{"compound": "NaAlTe2", "space_group": "I-42d", "method": "r2SCAN meta-GGA", "ρ [g/cm^3]": 3.74, "crystal binding energy relative to isolated atoms [eV per atom]": 3.14}